monoclinic HfO2 [P21/c], Lu on Hf's site, charge +1, spin 1, about C1 symmetry, nucleus: O with 3 Hf at 2.05 to 2.15 Å, 2.66 Å from the atom with the most spin by r2SCAN on HSE06 geometries (remark: a lower, rearranged state exists; the sign means little, as η is near 1) -> ¹⁷O nuclear quadrupole coupling e²Qq/h -1.00 MHz
alpha-Al2O3 [R-3c], Ge on Al's site next to Hf on Al's site, charge -1, spin 1/2, about C3 symmetry, nucleus: O with 4 Al at 1.81 to 2.02 Å, 4.2 Å from the atom with the most spin, mean of 3 alike by DD-PBE0 on HSE06 geometries (remark: the sign means little, as η is near 1) -> ¹⁷O nuclear quadrupole coupling e²Qq/h 2.17 MHz
zinc oxide, Re_Zn center, charge +3, spin 1, about C3v symmetry, nucleus: O with 3 Zn at 1.98 to 1.99 Å and 1 Re at 2.10 Å, 2.1 Å from the atom with the most spin by r2SCAN on HSE06 geometries -> ¹⁷O nuclear quadrupole coupling e²Qq/h -1.10 MHz, Voronoi atomic spin population ρ 0.041 electrons
zircon (ZrSiO4), Y_Zr-F_O complex, charge +1, spin 1/2, about C1 symmetry, nucleus: O with 1 Si at 1.66 Å and 2 Zr at 2.23 to 2.28 Å, 2.44 Å from the atom with the most spin by DD-PBE0 on HSE06 geometries (remark: the sign means little, as η is near 1) -> ¹⁷O nuclear quadrupole coupling e²Qq/h 4.04 MHz
hafnon (hafnium silicate), Sn_Hf center, charge +1, spin 1/2, about C1 symmetry, nucleus: O with 1 Si at 1.60 Å and 2 Hf at 2.11 to 2.26 Å, 2.63 Å from the atom with the most spin by r2SCAN on HSE06 geometries -> ¹⁷O nuclear quadrupole coupling e²Qq/h -2.19 MHz, Voronoi atomic spin population ρ 0.037 electrons
β-Ga2O3 [C2/m], Li on Ga's site next to Si on Ga's site, charge +1, spin 1, on the Ga site with 4 O at a mean 1.84 Å and the Ga site with 4 O at a mean 1.84 Å, about C1 symmetry, nucleus: O with 2 Ga at 1.90 to 2.01 Å and 1 Li at 1.95 Å, 2.95 Å from the atom with the most spin by r2SCAN on HSE06 geometries -> ¹⁷O nuclear quadrupole coupling e²Qq/h -10.7 MHz, Voronoi atomic spin population ρ 0.756 electrons
cubic Y2O3 [Ia-3], N on O's site next to a vacancy of Y, charge +1, spin 1/2, on the Y site with 6 O at a mean 2.28 Å, about C1 symmetry, nucleus: O with 4 Y at 2.27 to 2.33 Å, 3.84 Å from the atom with the most spin, mean of 2 alike by r2SCAN on HSE06 geometries -> ¹⁷O nuclear quadrupole coupling e²Qq/h -0.91 MHz, Voronoi atomic spin population ρ 0.007 electrons
monoclinic ZrO2 [P21/c], Tc on Zr's site, charge +1, spin 1, about C1 symmetry, nucleus: O with 1 Tc at 2.00 Å and 2 Zr at 2.10 to 2.11 Å, 2.0 Å from the atom with the most spin by r2SCAN on HSE06 geometries -> ¹⁷O nuclear quadrupole coupling e²Qq/h -3.88 MHz, Voronoi atomic spin population ρ 0.038 electrons
MgO [Fm-3m], Ti on Mg's site next to a vacancy of Mg, charge +1, spin 1/2, about Cs symmetry, nucleus: O with 5 Mg at 2.01 to 2.07 Å, 3.06 Å from the atom with the most spin, mean of 2 alike by r2SCAN on HSE06 geometries (remark: HSE06, which gave the structure, may spread the hole too far) -> ¹⁷O nuclear quadrupole coupling e²Qq/h 0.95 MHz, Voronoi atomic spin population ρ 0.058 electrons
HfZrO4 [Pc], F on O's site next to Ga on Hf's site, polar orthorhombic phase, Hf and Zr in alternate (001) planes, charge +1, spin 1/2, on the O site with 2 Hf and 1 Zr at a mean 2.11 Å, about C1 symmetry, nucleus: O with 1 Hf at 2.05 Å and 2 Zr at 2.05 to 2.17 Å, 2.76 Å from the atom with the most spin by r2SCAN on HSE06 geometries (remark: a lower, rearranged state exists) -> ¹⁷O nuclear quadrupole coupling e²Qq/h -1.60 MHz, Voronoi atomic spin population ρ 0.040 electrons
A-lanthanum oxide, Hf_La-Hf_La complex, charge +1, spin 1/2, about C1 symmetry, nucleus: O with 1 Hf at 2.05 Å and 3 La at 2.39 to 2.46 Å, 2.05 Å from the atom with the most spin, mean of 2 alike by r2SCAN on HSE06 geometries (remark: this charge is never the stable one; the sign means little, as η is near 1) -> ¹⁷O nuclear quadrupole coupling e²Qq/h 0.60 MHz
rutile TiO2 [P42/mnm], interstitial H next to interstitial H, charge 0, spin 1, about C1 symmetry, nucleus: O with 3 Ti at 1.87 to 2.03 Å, 7.12 Å from the atom with the most spin by hybrid DFT (HSE06) (remark: the sign means little, as η is near 1) -> ¹⁷O nuclear quadrupole coupling e²Qq/h 1.41 MHz, EFG asymmetry (V_xx − V_yy)/V_zz 0.91